1. capacitor at V = 0 (film: wurtzite Al0.67Sc0.33N (0001), both electrodes: TiN (111) with Ti termination), 8 cation planes thick, ordered alloy with zigzag chains of the rarer cation, rock-salt TiN strained to fit the film, abrupt single-domain model, with 1 N removed and 1 O added for each outermost cation at its top interface, polarized toward the top interface: r²SCAN+rVV10 (remark: not checked against measurements) average out-of-plane polar cation–anion displacement in the bulk 0.50 angstrom
2. w-AlN(0001) parallel-plate capacitor (TiC(110) plates, shorted, V = 0), 8 cation planes thick, rock-salt TiC strained to fit the film, single domain: r²SCAN+rVV10 (remark: not checked against measurements) average out-of-plane polar cation–anion displacement in the bulk 0.59 angstrom
3. short-circuited ZrB2(0001)/Al0.75Y0.25N(0001)/ZrB2(0001) capacitor with a wurtzite film and Zr-terminated electrodes, 8 cation planes thick, ordered alloy with zigzag chains of the rarer cation, AlB2-type ZrB2 strained to fit the film, abrupt single-domain model: r²SCAN+rVV10 (remark: not checked against measurements) average out-of-plane polar cation–anion displacement in the bulk 0.57 angstrom
4. wurtzite Al0.67Sc0.33N(0001) capacitor with short-circuited Pt(111) electrodes, 8 cation planes thick, ordered alloy with zigzag chains of the rarer cation, fcc Pt strained to fit the film, abrupt single-domain model, with Mo in place of the metal of the electrode's first plane at its top interface, polarized away from the top interface: r²SCAN+rVV10 (remark: not checked against measurements) average out-of-plane polar cation–anion displacement in the bulk 0.50 angstrom
5. a shorted capacitor of polar (Pca21) Hf0.5Zr0.5O2 (001) between Ta-ended TaN(111) electrodes, 8 cation planes thick, ordered alloy, rock-salt TaN strained to fit the film, abrupt single-domain model, polarization counted from cubic fluorite, with 1/2 O removed and 1/2 F added for each outermost cation at its top interface, polarized toward the top interface: r²SCAN+rVV10 (remark: not checked against measurements) average out-of-plane polar cation–anion displacement in the bulk 0.29 angstrom